Q: What does vdW-DF-cx give for the (11-20) facet of Ir2PdNi intermetallic [R-3m, rhombohedral] (4.0 Å film)?
A: The density of states within about 0.2 eV of the Fermi energy is 1.776 states/eV per atom.

Q: What does HSEsol give for a film with its surfaces parallel to the (110) planes of Ti3W2Zn intermetallic (about 9 Å thick)?
A: The density of states within about 0.2 eV of the Fermi energy is 0.852 states/eV per atom.

Task: estimate the DFT-PBEsol result for the (010) facet of Ta2Co3Cu3 intermetallic [Cm, monoclinic] (7.2 Å film).
Answer: density of states within about 0.2 eV of the Fermi energy 0.965 states/eV per atom, spin polarization P close to the Fermi level -11.81 % and largest local magnetic moment (spin contribution) 1.102 μ_B

Q: What does DFT (r2SCAN) give for the lanthanum ruthenium germanide LaRu2Ge2 [I4/mmm, tetragonal]?
A: The density of states within about 0.2 eV of the Fermi energy is 0.409 states/eV per atom.